Calculated properties

formula & theory & remark & distance to the nearest Cu atom (at its lowest site) [Å] & height above the clean surface's outermost atom (at its lowest site) [Å] & Bader charge (at its lowest site) [e] & magnitude of its Hirshfeld spin moment (at its lowest site) [μB] \\
\hline
single Ru adatom on the Cu(110) surface & r2SCAN+rVV10 & the adatom is metastable, as it's lower once it enters or rearranges the surface & 2.44 & 1.19 & -0.04 & 2.22 \\